First-principles data

amorphous InGaZnO4, In atom (bonded to 6 O; 2.72 Å from the defect) at an O vacancy holding one H (charge +1; as H on metal; the missing O was bonded to 3 In and 1 Ga; nearest metals In at 2.2 Å, Ga at 2.3 Å, In at 2.3 Å, In at 2.7 Å and Ga at 3.6 Å) / DFT-r2SCAN (remark: such values missed their lab check, which had only other elements; a learned potential made the glass) / quadrupole coupling C_Q of ¹¹⁵In 224 MHz / field-gradient asymmetry η 0.85